LuGaS2 [P63/mmc] / HSE06 / magnetic moment: 0.00 μB per atom
LiScPdSn [F-43m] / HSE06 / volume: 17.0 Å³ per atom